Calculated properties

Formula; Space group; System; Functional; Remark; Result
orthorhombic CdSnO3; -; +0.75% [010] uniaxial strain; GGA-PBE; -; "reciprocal of the direction-averaged inverse hole effective mass 2.082 m₀; strain energy 0.347 meV/atom; uniaxial stress (+ tensile, − compressive) 1.367 GPa"
Au3Cu3Sn5Sb; P3m1; -; GGA-PBEsol; -; DOS within ~0.4 eV of E_F 0.358 states/eV per atom
WTiS3Se; P3m1; -; GFN1-xTB (tight binding); doubtful: it relaxed to a cell whose proportions differ from the given one's by over 8%; DOS within ~0.2 eV of E_F 0.502 states/eV per atom
AgAl3; P4/mmm; -; PET-OMAD-S (machine-learned potential); without LO-TO splitting; highest-frequency Γ mode without LO–TO splitting 292 1/cm